LDA run on CaAu2Sn2 [P21/m] (remark: doubtful: it includes the strain energy of another functional's geometry) finished: E_form = -0.5 eV per atom
WC run on ordered Ca2SnSe0.5S3.5 [Pm] finished: calculated min. direct gap = 0.723 eV
mBEEF run on FeRh2In intermetallic [R-3m], (0001)-plane biaxial strain: +2%, cell clamped out of plane (remark: not the ground state) finished: net magnetic moment μ = 0.0 μ_B/atom
SCAN run on MgAgCuIn intermetallic [F-43m] finished: E_form = -0.1 eV per atom
r2SCAN run on ordered Mg0.5Cd0.5Se [P-4m2] finished: lattice parameter a = 4.279 Å, lattice constant c = 6.007 Å, ρ = 4.449 g/cm^3, avg. NN distance rNN = 2.594 Å, shortest distance between cadmium and a neighbouring atom = 2.656 Å
WC run on PdCuGa2 intermetallic [P4/mmm] finished: electronic DOS in a window of about ±0.2 eV centered on the Fermi energy = 0.233 states/eV per atom, mean magnitude of the group velocity on the Fermi surface = 10.80 10⁵ m/s
rSCAN run on NaAgTe [F-43m] finished: calculated min. direct gap = 0.924 eV
LAK run on calcium platinum lead oxide CaPtPb2O6 [Cmmm], +3% uniaxial strain parallel to [100] (remark: doubtful: the average over energy may be far from the value at the Fermi level itself, and can even change the other way) finished: electronic DOS in a window of about ±0.2 eV centered on the Fermi energy = 0.156 states/eV per atom
r2SCAN run on francium lithium chloride Fr2Li3Cl5 [C2/m] finished: E_form = -2.1 eV per atom
PBEsol run on HfPtSi [F-43m], at 2.5 GPa (remark: without LO-TO splitting) finished: ω_max(Γ) = 271 cm⁻¹
r2SCAN run on Pb4HgSe3Te2 [R3m] finished: conduction-band effective mass = 0.21 m₀
SevenNet-l3i5 (machine-learned potential) run on K2ZnPbO4 [P2/m], on the lattice of K2CdPbO4 finished: wavenumber of the lowest-lying optical phonon at the Brillouin zone centre (negative if imaginary) = 50.79 cm⁻¹
PBEsol run on Ti3Ta2NbV3Ru3 [Cmm2] finished: θD from the mean sound velocity = 412.1 K
r2SCAN run on Ni4GaGe3 [Im-3m] finished: electronic DOS in a window of about ±0.2 eV centered on the Fermi energy = 0.377 states/eV per atom
SevenNet-l3i5 (machine-learned potential) run on TaV2MoO6 [R3] finished: atomic volume = 12 Å^3/atom
PBEsol run on AgLi2PS4 [I-42m], +2.25% shear strain between [100] and [001] finished: wavenumber of the lowest-lying optical phonon at the Brillouin zone centre (negative if imaginary) = 50.08 cm⁻¹
r2SCAN run on HfTa3N4 [Pmmm] finished: ρ = 14.86 g/cm^3, avg. NN distance rNN = 2.212 Å, lattice parameter a = 3.112 Å, b-axis length = 4.424 Å, lattice constant c = 6.307 Å, mean distance between the tantalum site and the 6 closest atoms = 2.214 Å
r2SCAN run on RhCu8 intermetallic [I4/mmm] finished: atomic volume = 12 Å^3/atom
PBEsol run on vanadium zirconium tantalum germanide VZrTa2Ge2 [I4mm] finished: C33 = 320.7 GPa, C44 = 38.27 GPa, Poisson's ratio (Voigt–Reuss–Hill average) = 0.366
PBEsol run on zirconium gallium tin carbide Zr4GaSnC2 [P-6m2] finished: electrical resistivity at 300 K = 19 uOhm cm
PBEsol run on copper platinum silicide CuPt2Si [C2/m] finished: atomic volume = 13 Å^3/atom
LDA run on Mg4Sn3GeP8 [P1] finished: orientationally averaged effective hole mass (harmonic average) = 0.318 m₀
r2SCAN run on potassium sodium tin fluoride KNaSnF6 [P312] (remark: without LO-TO splitting) finished: ω_max(Γ) = 561 cm⁻¹
vdW-DF3-opt1 run on Zr2PbGeS6Se2 [Cm] finished: conduction-band effective mass = 0.52 m₀